Q: What does PBEsol give for the (011) head-to-tail 90° domain wall in ferroelectric orthorhombic Hf₀.₅Zr₀.₅O₂ (Pca21) (a twin that exchanges b and c, by the operation (a,c,-b), cations ordered in planes that alternate along a) (remark: not checked against measurements)?
A: The domain-wall energy is 563.4 mJ/m², the barrier for the whole wall to move one step, with oxygen staying in its cation tetrahedron is 95.3 mJ/m² and the polarisation change across the wall, with oxygen remaining in its cation tetrahedron is 77.2 μC cm⁻².

Task: estimate the LAK on r²SCAN geometries result for a Ga atom (neighbours O at 1.92, 1.95, 2.06 and 2.09 Å; H at 1.54 Å; nearest metal Ga at 3.02 Å; 1.54 Å from the defect) at an O vacancy holding one H (charge -1; as H on metal; the missing O was bonded to 3 Ga; nearest metals Ga at 1.6 Å, Ga at 1.7 Å, Ga at 2.1 Å, Ga at 3.2 Å and Ga at 3.6 Å) in non-crystalline Ga-Zn oxide of metal composition Ga:Zn = 5:1 (remark: such values missed their lab check; a learned potential made the glass; metals trap two of the electrons; the sign means little, as η is near 1).
Answer: ⁷¹Ga quadrupolar coupling constant C_Q 22.0 MHz and quadrupolar asymmetry 0.96